| crystal | symmetry | functional | remark | energy of mixing from AgIn5S4Se4 and AgGa5S4Se4 in the P-42m structure [meV/atom] |
|---|---|---|---|---|
| AgInGa4S4Se4 | P-42m, No. 111 | PBEsol+D3 | doubtful: it includes the strain energy of another functional's geometry | 3.550 |